## pristine Cu(111), ordered monolayer of the thiol C12H10S (R-SH → RS* + ½ H2, R = biphenyl-4-yl), coverage 4.55 molecules nm⁻², 2 per surface cell
rev-vdW-DF2 results
remark: this kind of calculation missed its lab check; without the metal adatoms that real thiolates bind; such tilts were far too large
mean tilt of the tails from the surface normal: 19 degrees

## hydroxylated α-Al$_{2}$O$_{3}$(0001) (15.3 bridging OH/nm²), ordered monolayer of the aminosilane C12H29NSi (O-H* + R-SiMe2(NMe2) → O-SiMe2R* + HNMe2, R = octyl), coverage 2.04 molecules nm⁻², 2 per surface cell
rev-vdW-DF2 results
remark: this kind of calculation missed its lab check; such tilts were far too large
mean tilt of the tails from the surface normal: 56 degrees

## bare monoclinic HfO$_{2}$(-111) substrate, ordered monolayer of the thiol C12H26S (R-SH → RS* + H*, R = dodecyl, H* on a surface anion), coverage 4.58 molecules nm⁻², 2 per surface cell
rev-vdW-DF2 results
remark: this kind of calculation missed its lab check; such tilts were far too large; protons moved, so the layer isn't quite the equation's product
mean tilt of the tails from the surface normal: 41 degrees

## clean (100) facet of TiN, ordered monolayer of the phosphonic acid C6H7O3P (R-PO(OH)2 → RPO3H* + ½ H2, R = phenyl), coverage 4.48 molecules nm⁻², 2 per surface cell
rev-vdW-DF2 results
remark: this kind of calculation missed its lab check; such tilts were far too large
mean tilt of the tails from the surface normal: 31.5 degrees

## H–Si(100)-2×1 (two H per dimer, one on each Si), ordered monolayer of the alkyne C10H18 (Si-H* + R-C≡CH → Si-CH=CHR*, R = octyl), coverage 3.38 molecules nm⁻², 2 per surface cell
rev-vdW-DF2 results
remark: this kind of calculation missed its lab check; such tilts were far too large
mean tilt of the tails from the surface normal: 54.5 degrees